Relaxed structures from a DFT study of the aqueous cleavage of the In-N bond of In(OH)2(H2O)-NHIn(OH)2(H2O) (a cluster model of InN) by HF2⁻; 3 further explicit waters

They can include metastable forms and fragments. Learned potentials proposed many of the starting structures.

An intermediate (2 F, 16 H, 2 In, 1 N and 9 O atoms, charge -1, singlet), relaxed in B3LYP-D4 in a continuum of water:
30
pbc="F F F"
O -0.582 -2.704 1.573
In -1.834 -1.178 0.4
O -3.571 -1.613 1.416
O -1.322 -2.377 -1.243
N -0.362 0.292 0.926
In 1.648 -0.032 0.001
O 1.448 3.407 1.23
O 1.304 2.001 -1.125
O 1.732 -2.039 0.775
F -0.872 1.367 -2.385
F 3.447 -0.202 -1.064
O 0.629 -0.753 -1.955
O 2.57 1.052 1.605
O -2.751 0.423 -1
H 0.396 -2.495 1.279
H -4.235 -0.935 1.22
H 0.063 0.008 -2.258
H -1.995 -2.295 -1.936
H -0.233 0.291 1.942
H 2.107 4.116 1.259
H 1.228 2.68 -0.413
H -0.612 -2.571 2.533
H 2.08 -2.657 0.116
H 0.422 1.929 -1.587
H -0.696 1.23 0.691
H -0.05 -1.467 -1.743
H 3.53 1.079 1.478
H 1.95 2.56 1.457
H -2.02 0.822 -1.59
H -3.419 0.062 -1.604

The products' complex (2 F, 16 H, 2 In, 1 N and 9 O atoms, charge -1, singlet), relaxed in B3LYP-D4 in a continuum of water:
30
pbc="F F F"
O 1.501 -0.071 -1.249
In 1.422 -0.246 0.903
O 0.136 1.446 1.314
O 3.311 0.663 1.236
N 1.445 -0.799 3.153
In -2.419 0.765 -1.836
O 2.713 -2.301 0.627
O -0.295 1.481 -2.06
O -0.218 -1.62 0.647
F -3.052 2.759 -2.002
F -4.33 0.052 -1.331
O -1.5 -1.246 -1.472
O -2.524 0.265 -3.879
O -2.155 1.105 0.368
H 2.362 0.279 -1.52
H -3.153 0.858 -4.315
H -2.155 -1.957 -1.54
H 3.646 1.011 0.397
H 1.649 -1.79 3.309
H 3.547 -2.276 1.124
H 0.466 0.834 -1.718
H 0.545 -0.604 3.599
H -0.16 2.316 -1.586
H 2.244 -3.083 0.96
H 2.154 -0.263 3.659
H -0.983 -1.398 -0.564
H 0.529 2.256 0.957
H -0.833 -1.551 1.392
H -1.182 1.28 0.743
H -2.709 1.835 0.685

The reactants' complex (2 F, 16 H, 2 In, 1 N and 9 O atoms, charge -1, singlet), relaxed in B3LYP-D4 in a continuum of water:
30
pbc="F F F"
O 4.01 1.799 0.034
In 2.211 0.814 0.195
O 2.09 -0.763 1.568
O 2.783 -0.878 -1.262
N 0.478 1.118 -1.04
In -0.963 -0.578 -0.985
O 0.516 -2.056 -1.457
O -2.461 0.906 -0.038
O -0.522 -0.964 1.254
F -1.128 1.413 2.152
F -4.397 -0.703 0.358
O -2.607 -2.126 -0.58
O -1.788 -0.247 -2.894
O 1.208 2.254 1.705
H 3.896 2.722 0.306
H 2.214 -0.427 2.468
H -3.404 -1.614 -0.168
H 3.026 -0.556 -2.144
H 0.777 1.249 -2.011
H 1.904 -1.413 -1.383
H -2.06 1.199 0.825
H 0.471 -1.014 1.41
H -0.782 -0.123 1.723
H 0.479 -2.799 -0.836
H -3.288 0.374 0.186
H -2.325 -2.767 0.091
H -0.002 1.982 -0.776
H -2.272 -1.036 -3.175
H 0.262 1.936 1.919
H 1.674 2.302 2.554
